Simulation summary

PBE+D3(BJ) predicts that T2-MgAl2C2 (-0.8% (11-20) biaxial strain) has an electron effective mass of 0.37 m0.
DFT-PBEsol gives perovskite KZnF3 (Pm-3m) an electron effective mass of 0.44 m0.
DFT-PBEsol predicts that bcc vanadium has an electrical resistivity at 300 K of 25.4 μΩ-cm. When it is measured, the resistivity is 20 μΩ cm (bcc, 300 K).
DFT-PBEsol predicts that TiRuNiAl (P4mm) has an elastic stiffness c13 of 124.4 GPa, an elastic stiffness c33 of 348.5 GPa, an elastic stiffness c44 of 89.94 GPa, a direction-averaged Drude plasma frequency of 3.615 eV, an intraband plasma frequency ω_p (E ∥ ab) of 4.284 eV and a c-axis Drude plasma frequency of 1.582 eV.